First-principles data

trigonal Ir4S8Zr (space group P-3m1) was studied in r2SCAN+rVV10, where its total magnetic moment per atom equals 0.00 Bohr magnetons per atom.
Within r2SCAN+U, monoclinic AuO6V3 (space group P21/c) (remark: the magnetic order is undecided) is found to have a maximum local magnetic moment of 1.14 μB, a magnetic polarization J of 0.33 T, a modulus of the electron spin polarization P(E_F) of 69 % and a ferromagnetic stabilization energy relative to the lowest competing magnetic order of 0.0 meV per magnetic atom.
tetragonal CFe3Ta (space group P4/mmm) was studied in DFT (r2SCAN), where its maximum local magnetic moment equals 2.85 μB, its magnetic polarization J equals 1.47 T, its modulus of the electron spin polarization P(E_F) equals 24 % and its ferromagnetic stabilization energy relative to the lowest competing magnetic order equals 45.6 meV per magnetic atom.
trigonal CoO6Sn2 (space group P-3m1) was studied in r2SCAN+U+rVV10, where its formation energy equals -1.35 eV atom⁻¹.
Within hybrid DFT (HSE06), tetragonal Cs4N6Pt (space group I-42d) is found to have a calculated band-gap energy of 2.77 eV.
Tl2TeO6 (space group P2/c) was studied in r2SCAN+rVV10, where its V/N equals 12.8 Å³/atom.
orthorhombic LiNiO4Rh (space group Imma) was studied in r2SCAN+U, where its V/N equals 10.3 Å³/atom.
Within r2SCAN+rVV10, Sn2Sb2Te5 (space group P-3m1) is found to have a shear modulus of elasticity of 24 GPa and an E-modulus of 58 GPa.